Relaxed structures from a DFT study of randomly placed Co atoms on Si sites in CoSi (P213); 3.1 per 100 lattice sites, or 6% of the Si sites, begun with parallel moments

They can include metastable forms, forms that only their symmetry keeps from distorting, and reference structures, such as a clean host or a free molecule. Many lattices were held, and may come from another functional. Learned potentials proposed many of the starting structures, and made any amorphous part.

A periodic cell (102 Co and 90 Si atoms, net moment 11.6 μB), relaxed in PBEsol with the lattice free:
192
Lattice="-0.015 -8.7683 -8.7625 -0.0362 -8.7871 8.7815 -13.1668 -4.4274 0.0206" pbc="T T T"
Co -12.476 -12.507 -8.127
Si -2.845 -10.19 -8.038
Si -10.297 -12.552 -7.185
Co -9.386 -10.422 -7.184
Co -0.628 -10.395 -7.221
Co -5.029 -10.265 -7.215
Co -1.528 -8.117 -7.221
Co -11.704 -13.867 -5.945
Si -12.591 -11.723 -5.914
Si -8.077 -11.746 -5.872
Si -3.824 -11.694 -5.911
Co -2.948 -9.475 -5.861
Co -7.237 -9.443 -5.926
Si -3.646 -7.298 -5.923
Co -7.321 -13.884 -5.84
Si -5.152 -13.815 -5.133
Si -9.52 -9.462 -5.119
Si -0.77 -9.436 -5.134
Co -9.515 -13.857 -5.007
Co -10.403 -11.607 -5.015
Co -1.613 -11.626 -5.032
Si -5.137 -9.431 -4.985
Co -5.937 -7.229 -5.039
Co -1.591 -7.186 -4.953
Co -5.986 -11.587 -4.948
Co -8.208 -8.17 -3.766
Co -12.563 -16.955 -3.724
Si -11.647 -14.688 -3.727
Si -7.363 -14.689 -3.688
Si -2.924 -14.666 -3.693
Co -12.576 -12.577 -3.744
Co -8.119 -12.484 -3.673
Co -3.801 -12.544 -3.746
Si -11.706 -10.327 -3.668
Si -2.929 -10.308 -3.698
Si -7.289 -10.243 -3.653
Co -12.543 -8.157 -3.713
Co -3.747 -8.11 -3.735
Si -2.907 -5.888 -3.652
Si -10.322 -16.907 -2.854
Si -10.298 -12.549 -2.93
Si -1.552 -12.459 -2.879
Co -0.656 -10.33 -2.853
Si -1.537 -8.092 -2.861
Si -1.509 -3.688 -2.863
Co -9.445 -14.779 -2.757
Co -5.071 -14.728 -2.838
Co -0.672 -14.703 -2.83
Si -5.927 -12.51 -2.85
Co -9.473 -10.372 -2.833
Co -5.054 -10.398 -2.83
Co -5.931 -8.172 -2.754
Si -10.307 -8.129 -2.847
Co -9.398 -5.98 -2.802
Co -5.022 -5.9 -2.778
Co -0.66 -5.942 -2.805
Co -11.632 -13.84 -1.554
Co -2.875 -13.779 -1.553
Co -2.824 -9.439 -1.567
Co -11.641 -18.22 -1.528
Co -7.249 -18.224 -1.527
Si -12.503 -16.066 -1.505
Si -8.108 -16.091 -1.473
Si -3.733 -16.027 -1.507
Co -7.252 -13.841 -1.529
Si -12.506 -11.715 -1.485
Si -8.146 -11.71 -1.477
Co -11.636 -9.457 -1.527
Co -7.358 -9.545 -1.485
Si -3.845 -7.393 -1.495
Si -12.489 -7.296 -1.477
Si -8.033 -7.333 -1.536
Co -7.221 -5.017 -1.539
Co -2.848 -5.008 -1.53
Si -3.681 -2.857 -1.506
Si -3.769 -11.617 -1.441
Si -5.114 -18.246 -0.677
Co -10.354 -16.021 -0.655
Co -1.575 -15.969 -0.679
Si -9.496 -13.877 -0.656
Si -5.095 -13.873 -0.674
Si -0.731 -13.837 -0.697
Si -9.498 -9.52 -0.662
Si -0.695 -9.476 -0.684
Co -5.159 -9.375 -0.677
Si -9.462 -5.134 -0.673
Si -0.714 -5.09 -0.676
Co -5.898 -2.816 -0.705
Co -10.37 -20.402 -0.585
Si -9.512 -18.239 -0.588
Co -5.969 -15.998 -0.628
Co -10.373 -11.665 -0.624
Co -5.981 -11.673 -0.63
Co -1.594 -11.591 -0.624
Co -10.34 -7.269 -0.632
Co -1.592 -7.237 -0.645
Co -6 -7.108 -0.564
Si -5.103 -4.995 -0.571
Co -1.555 -2.807 -0.634
Co -12.6 -16.939 0.625
Co -3.836 -16.911 0.619
Co -12.545 -8.197 0.642
Co -8.145 -8.152 0.628
Co -8.205 -3.78 0.618
Co -3.675 -3.682 0.635
Si -11.654 -19.027 0.746
Co -8.098 -16.958 0.658
Si -7.29 -14.702 0.716
Si -2.874 -14.734 0.732
Co -12.536 -12.596 0.668
Co -8.145 -12.56 0.671
Co -3.78 -12.566 0.667
Si -11.676 -10.342 0.707
Si -7.239 -10.295 0.694
Si -2.983 -10.263 0.657
Co -3.706 -8.09 0.706
Si -11.671 -5.933 0.678
Si -2.898 -5.891 0.678
Si -7.254 -19.187 0.759
Si -11.644 -14.767 0.751
Si -7.25 -5.825 0.765
Si -5.936 -16.881 1.537
Co -0.67 -14.652 1.529
Si -10.299 -12.512 1.533
Si -5.92 -12.513 1.535
Si -1.552 -12.468 1.517
Si -10.298 -8.15 1.504
Si -5.893 -8.154 1.466
Si -1.514 -8.098 1.515
Co -9.456 -6.013 1.526
Co -5.926 -3.734 1.536
Si -1.521 -3.72 1.506
Co -10.335 -16.938 1.575
Co -9.427 -14.698 1.557
Co -5.05 -14.742 1.589
Co -9.417 -10.375 1.568
Co -5.048 -10.375 1.615
Co -0.66 -10.343 1.565
Co -5.013 -6.02 1.581
Co -0.648 -5.957 1.556
Co -11.631 -9.474 2.844
Co -7.249 -9.422 2.844
Co -2.847 -9.432 2.842
Co -2.856 -5.04 2.829
Co -11.735 -18.296 2.917
Si -12.453 -16.113 2.875
Si -8.184 -16.105 2.861
Co -7.242 -13.85 2.865
Co -11.622 -13.843 2.872
Co -2.862 -13.812 2.86
Si -12.491 -11.71 2.906
Si -8.102 -11.696 2.903
Si -3.713 -11.674 2.9
Si -12.506 -7.339 2.904
Si -8.149 -7.279 2.917
Si -3.708 -7.282 2.914
Si -9.467 -13.891 3.733
Si -5.102 -13.886 3.733
Si -0.737 -13.855 3.726
Si -9.481 -9.511 3.711
Si -5.105 -9.473 3.716
Si -0.699 -9.474 3.707
Co -10.37 -7.324 3.736
Si -0.712 -5.083 3.697
Co -10.377 -15.993 3.841
Co -10.34 -11.651 3.779
Co -5.974 -11.63 3.768
Co -1.572 -11.605 3.762
Co -5.973 -7.251 3.76
Co -1.562 -7.229 3.76
Co -3.777 -12.53 5.041
Co -3.772 -8.147 5.034
Si -7.259 -14.777 5.142
Si -11.708 -14.701 5.121
Co -12.544 -12.561 5.054
Co -8.153 -12.577 5.056
Si -11.674 -10.326 5.094
Si -7.301 -10.317 5.093
Si -2.899 -10.284 5.084
Co -8.167 -8.188 5.05
Si -10.295 -12.515 5.931
Si -5.92 -12.495 5.908
Co -5.051 -10.336 5.94
Si -5.928 -8.104 5.896
Si -1.519 -8.085 5.899
Co -9.443 -10.365 5.98
Co -0.673 -10.32 5.982
Co -2.855 -9.403 7.218
Co -11.636 -13.834 7.25
Si -12.487 -11.68 7.289
Si -8.12 -11.671 7.294
Si -0.743 -9.41 8.163

A periodic cell (102 Co and 90 Si atoms, net moment 21.4 μB), relaxed in PBEsol with the lattice free:
192
Lattice="-0.0196 -8.7718 -8.7689 -0.0353 -8.7878 8.785 -13.1716 -4.4312 0.0157" pbc="T T T"
Co -12.484 -12.521 -8.133
Si -2.856 -10.202 -8.043
Si -10.298 -12.559 -7.189
Co -9.39 -10.432 -7.192
Co -0.635 -10.396 -7.221
Co -5.033 -10.28 -7.213
Co -1.539 -8.122 -7.226
Co -11.704 -13.873 -5.949
Co -7.288 -13.875 -5.867
Si -12.589 -11.729 -5.921
Si -8.105 -11.749 -5.864
Si -3.805 -11.693 -5.911
Co -2.937 -9.485 -5.865
Co -7.241 -9.436 -5.938
Si -3.648 -7.307 -5.933
Si -5.137 -13.837 -5.105
Si -9.52 -9.458 -5.134
Si -0.761 -9.434 -5.136
Co -5.947 -7.227 -5.055
Co -9.503 -13.858 -5.011
Co -10.404 -11.602 -5.017
Co -5.993 -11.595 -4.963
Co -1.605 -11.625 -5.027
Si -5.139 -9.429 -4.989
Co -1.588 -7.182 -4.963
Co -12.577 -12.578 -3.751
Co -8.211 -8.176 -3.768
Co -3.734 -8.117 -3.751
Co -12.575 -16.961 -3.725
Si -11.643 -14.684 -3.729
Si -7.375 -14.683 -3.7
Si -2.927 -14.675 -3.691
Co -3.798 -12.551 -3.749
Co -8.112 -12.478 -3.677
Si -11.705 -10.326 -3.67
Si -2.917 -10.308 -3.7
Si -7.273 -10.231 -3.654
Co -12.551 -8.163 -3.722
Si -2.907 -5.892 -3.665
Si -10.334 -16.907 -2.857
Si -10.295 -12.548 -2.937
Si -5.924 -12.512 -2.855
Si -1.554 -12.463 -2.874
Si -10.308 -8.126 -2.85
Si -1.531 -8.086 -2.866
Si -1.513 -3.692 -2.868
Co -9.448 -14.78 -2.757
Co -5.077 -14.74 -2.834
Co -0.678 -14.711 -2.827
Co -9.467 -10.37 -2.835
Co -5.039 -10.405 -2.838
Co -0.65 -10.332 -2.849
Co -5.925 -8.161 -2.752
Co -9.403 -5.984 -2.807
Co -5.021 -5.895 -2.808
Co -0.656 -5.943 -2.807
Co -11.636 -13.835 -1.557
Co -2.878 -13.788 -1.552
Co -2.814 -9.436 -1.573
Co -7.224 -5.018 -1.552
Co -11.653 -18.222 -1.532
Co -7.262 -18.225 -1.533
Si -12.511 -16.07 -1.504
Si -8.118 -16.092 -1.479
Si -3.742 -16.039 -1.507
Co -7.257 -13.838 -1.538
Si -12.51 -11.714 -1.486
Si -8.147 -11.704 -1.478
Co -11.637 -9.454 -1.532
Co -7.362 -9.546 -1.49
Si -3.85 -7.39 -1.508
Si -12.495 -7.299 -1.481
Si -8.022 -7.328 -1.538
Co -2.85 -5.018 -1.542
Si -3.689 -2.866 -1.508
Si -3.771 -11.623 -1.441
Si -5.125 -18.257 -0.68
Co -10.363 -16.019 -0.662
Co -1.581 -15.98 -0.681
Si -9.505 -13.873 -0.66
Si -5.101 -13.878 -0.675
Si -0.739 -13.846 -0.693
Si -9.501 -9.515 -0.662
Si -0.695 -9.474 -0.681
Co -5.143 -9.387 -0.703
Si -9.469 -5.128 -0.682
Si -0.716 -5.088 -0.676
Co -5.912 -2.822 -0.69
Co -10.387 -20.41 -0.589
Si -9.531 -18.242 -0.586
Co -5.981 -16.002 -0.631
Co -10.38 -11.658 -0.624
Co -5.989 -11.678 -0.631
Co -1.6 -11.591 -0.621
Co -10.344 -7.263 -0.635
Co -1.595 -7.232 -0.645
Si -5.101 -5.014 -0.603
Co -1.563 -2.812 -0.631
Co -5.992 -7.11 -0.548
Co -12.615 -16.949 0.62
Co -8.115 -16.949 0.649
Co -3.845 -16.921 0.613
Co -12.553 -8.196 0.639
Co -8.157 -8.152 0.631
Co -8.2 -3.781 0.615
Co -3.7 -3.703 0.63
Si -7.271 -19.167 0.746
Si -11.658 -19.03 0.747
Si -11.653 -14.774 0.747
Si -7.301 -14.7 0.711
Si -2.88 -14.746 0.732
Co -12.547 -12.598 0.666
Co -8.158 -12.558 0.663
Co -3.785 -12.572 0.666
Si -11.683 -10.338 0.708
Si -7.242 -10.288 0.688
Si -2.986 -10.261 0.657
Co -3.718 -8.091 0.701
Si -11.674 -5.935 0.679
Si -2.899 -5.896 0.682
Si -7.269 -5.846 0.748
Si -5.945 -16.884 1.531
Co -0.671 -14.663 1.531
Si -10.31 -12.509 1.531
Si -5.928 -12.511 1.531
Si -1.557 -12.469 1.517
Si -5.9 -8.151 1.468
Si -10.305 -8.144 1.506
Si -1.521 -8.095 1.516
Co -9.457 -6.009 1.522
Co -5.932 -3.73 1.546
Si -1.523 -3.718 1.508
Co -10.348 -16.941 1.567
Co -9.437 -14.699 1.553
Co -5.052 -14.746 1.583
Co -9.424 -10.372 1.572
Co -5.051 -10.371 1.613
Co -0.663 -10.347 1.569
Co -5.018 -6.006 1.594
Co -0.649 -5.956 1.561
Co -11.64 -9.469 2.846
Co -7.255 -9.419 2.845
Co -2.85 -9.432 2.843
Co -2.848 -5.038 2.831
Co -11.74 -18.302 2.915
Si -12.456 -16.12 2.868
Si -8.197 -16.106 2.857
Co -11.63 -13.843 2.865
Co -7.252 -13.846 2.854
Co -2.86 -13.813 2.851
Si -12.502 -11.709 2.907
Si -8.112 -11.693 2.902
Si -3.721 -11.675 2.898
Si -12.509 -7.336 2.908
Si -8.156 -7.269 2.919
Si -3.71 -7.285 2.913
Si -9.478 -13.892 3.729
Si -5.109 -13.886 3.722
Si -0.736 -13.856 3.724
Si -9.492 -9.509 3.716
Si -5.113 -9.477 3.718
Si -0.704 -9.478 3.71
Co -10.374 -7.321 3.741
Si -0.712 -5.084 3.706
Co -10.385 -15.997 3.839
Co -10.356 -11.648 3.781
Co -5.982 -11.63 3.766
Co -1.58 -11.608 3.764
Co -5.983 -7.248 3.767
Co -1.569 -7.231 3.766
Co -3.779 -12.534 5.036
Co -8.177 -8.184 5.047
Co -3.78 -8.151 5.036
Si -7.265 -14.779 5.135
Si -11.718 -14.707 5.116
Co -12.558 -12.568 5.053
Co -8.166 -12.577 5.05
Si -11.686 -10.329 5.099
Si -7.311 -10.318 5.096
Si -2.908 -10.289 5.087
Si -10.307 -12.518 5.925
Si -5.926 -12.497 5.904
Co -5.058 -10.344 5.943
Si -5.934 -8.107 5.901
Si -1.526 -8.093 5.903
Co -9.453 -10.365 5.987
Co -0.678 -10.327 5.985
Co -11.644 -13.839 7.246
Co -2.861 -9.412 7.222
Si -12.497 -11.69 7.293
Si -8.127 -11.675 7.293
Si -0.747 -9.417 8.17
